r2SCAN+D3(BJ) gives V substituting for Se in AgGaSe2O8 in C2/m (1 in 8) a calculated widest gap near the Fermi level of 1.875 eV and a calculated gap between filled and empty levels of 0.000 eV.